First-principles data

1. ZrO2:Ti (Pca2₁, Ti on 6.25% of cation sites), in-plane cell vectors of the polar phase's (111) plane scaled by +3% biaxial strain, own orientation of lowest energy, one special quasi-random Zr30Ti2O64 cell: LDA (remark: not checked against measurements; the best-oriented polar phase is strongly distorted) shortest edge of the pseudocubic cell 5.053 Å, middle edge of the pseudocubic cell 5.056 Å, longest edge of the pseudocubic cell 5.276 Å
2. Al+Ta co-substituted ZrO2 with the tetragonal P42/nmc structure (cation-site fractions: 6.25% Al, 6.25% Ta), in-plane cell vectors of the polar phase's (001) plane scaled by 0% biaxial strain, own orientation of lowest energy, one special quasi-random Zr28Al2Ta2O64 cell: LDA (remark: not checked against measurements; the tetragonal cell is distorted, and is tetragonal only on average) shortest edge of the pseudocubic cell 4.977 Å, middle edge of the pseudocubic cell 5.014 Å, longest edge of the pseudocubic cell 5.208 Å
3. Zn+W co-substituted ZrO2 with the tetragonal P42/nmc structure (cation-site fractions: 3.12% Zn, 3.12% W), σ = 0, single SQS configuration, Zr30ZnWO64: r²SCAN+rVV10 (remark: not checked against measurements) shortest edge of the pseudocubic cell 5.079 Å, middle edge of the pseudocubic cell 5.081 Å, longest edge of the pseudocubic cell 5.225 Å
4. t-HfO2:In (P42/nmc) with 6.25% In on the cation sublattice and 1.56% charge-compensating V_O on the O sublattice, in-plane cell vectors of the polar phase's (111) plane scaled by 0% biaxial strain, own orientation of lowest energy, one special quasi-random Hf30In2O63 cell: r2SCAN (remark: not checked against measurements; the tetragonal cell is distorted, and is tetragonal only on average) shortest edge of the pseudocubic cell 5.064 Å, middle edge of the pseudocubic cell 5.086 Å, longest edge of the pseudocubic cell 5.206 Å
5. Y+Ta co-substituted HfO2 with the tetragonal P42/nmc structure (cation-site fractions: 3.12% Y, 3.12% Ta), σ = 0, single SQS configuration, Hf30YTaO64: HSE06 (remark: not checked against measurements; the tetragonal cell is distorted, and is tetragonal only on average) shortest edge of the pseudocubic cell 5.072 Å, middle edge of the pseudocubic cell 5.077 Å, longest edge of the pseudocubic cell 5.200 Å
6. Al-Nb co-doped m-ZrO2 (P21/c), 12.5 cat% Al and 12.5 cat% Nb, σ = 0, single SQS configuration, Zr24Al4Nb4O64: LDA (remark: not checked against measurements) shortest edge of the pseudocubic cell 5.018 Å, middle edge of the pseudocubic cell 5.069 Å, longest edge of the pseudocubic cell 5.233 Å
7. t-phase (P42/nmc) Hf0.5Zr0.5O2 with an uncompensated O-vacancy concentration of 3.12% of O sites, in-plane cell vectors of the polar phase's (111) plane scaled by -2% biaxial strain, own orientation of lowest energy, one special quasi-random Hf16Zr16O62 cell: PBEsol (remark: not checked against measurements; the tetragonal cell is distorted, and is tetragonal only on average; the atoms moved further after the cell was relaxed, which leaves some stress) shortest edge of the pseudocubic cell 5.044 Å, middle edge of the pseudocubic cell 5.044 Å, longest edge of the pseudocubic cell 5.184 Å
8. ZrO2:La,F (P21/c monoclinic) with 6.25% cation-site La and 3.12% anion-site F, σ = 0, single SQS configuration, Zr30La2O62F2: r²SCAN+rVV10 (remark: not checked against measurements) shortest edge of the pseudocubic cell 5.175 Å, middle edge of the pseudocubic cell 5.269 Å, longest edge of the pseudocubic cell 5.317 Å
9. t-Hf0.5Zr0.5O2:Y (P42/nmc) with 6.25% Y on the cation sublattice and 1.56% charge-compensating V_O on the O sublattice, in-plane cell vectors of the polar phase's (111) plane scaled by -3% biaxial strain, own orientation of lowest energy, one special quasi-random Hf15Zr15Y2O63 cell: LDA (remark: not checked against measurements; the tetragonal cell is distorted, and is tetragonal only on average) shortest edge of the pseudocubic cell 5.032 Å, middle edge of the pseudocubic cell 5.048 Å, longest edge of the pseudocubic cell 5.120 Å
10. antipolar orthorhombic (Pbca) HfO2 with Ce on 12.5% of the cation sites, with the dopants filling adjacent cation planes in turn, normal to the polar phase's b axis, stress-free, Hf28Ce4O64 cell: LDA shortest edge of the pseudocubic cell 5.016 Å, middle edge of the pseudocubic cell 5.056 Å, longest edge of the pseudocubic cell 5.207 Å
11. scandium-doped Hf0.5Zr0.5O2, monoclinic P21/c polymorph, 6.25% cation-site substitution, 1.56% of O sites vacant as compensation, in-plane cell vectors of the polar phase's (111) plane scaled by +1% biaxial strain, own orientation of lowest energy, one special quasi-random Hf15Zr15Sc2O63 cell: r²SCAN+rVV10 (remark: not checked against measurements) shortest edge of the pseudocubic cell 4.936 Å, middle edge of the pseudocubic cell 5.088 Å, longest edge of the pseudocubic cell 5.289 Å
12. tetragonal (P42/nmc) HfO2 with Y on 6.25% of the cation sites and compensating vacancies on 1.56% of the O sites, clamped to the polar phase's (111) plane at -1% biaxial strain, in its own lowest orientation, one quasi-random Hf30Y2O63 cell: r²SCAN+rVV10 (remark: not checked against measurements; the tetragonal cell is distorted, and is tetragonal only on average) shortest edge of the pseudocubic cell 5.075 Å, middle edge of the pseudocubic cell 5.081 Å, longest edge of the pseudocubic cell 5.136 Å